DFT results

## La$_3$Sc$_3$P$_2$As$_3$Sb [Cm]
PBEsol results
mass density: 5.412 g/cc
average nearest-neighbour interatomic distance: 2.777 Å
length of lattice vector a: 17.76 Å
b lattice parameter: 4.118 Å
unit-cell parameter c: 8.270 Å
conventional unit-cell parameter β: 103.1 °

## indium copper titanium chloride InCuTiCl$_6$ [P312]
SevenNet-l3i5 (machine-learned potential) results
volume per atom: 27 Å3/atom